Crystal & Space group & Theory & Result \\
\hline
PbOs2O2Cl6 & Immm & r2SCAN+rVV10 shifted to the HSE06 gap & long-wavelength index of refraction 3.27; high-frequency dielectric constant ε_∞ 10.7; Δn(λ → ∞) 2.594; double refraction for 589 nm light 4.938; energy at which direct absorption first reaches 1 per micrometre 1.96 eV; calculated absorption threshold measured from the band-gap energy 0.03 eV \\
BiLi₂SbTe₄ & #10 & r2SCAN+rVV10 shifted to the HSE06 gap & long-wavelength index of refraction 4.10; high-frequency dielectric constant ε_∞ 16.8; 589 nm refractive index 5.62; Δn(λ → ∞) 0.232; double refraction for 589 nm light 0.699; energy at which direct absorption first reaches 1 per micrometre 1.60 eV \\